{"formula": "Ni", "sg": "Fm-3m", "case": "free-standing 1.84 nm thick (110) film, 15 atomic layers", "xc": "RPBE on rescaled PBEsol geometries", "remark": "not checked against measurements", "E − E_bulk per atom at 0 K [eV per atom]": 0.148, "effective surface energy γ_eff at 0 K (excess energy per nominal area) [J/m^2]": 2.00}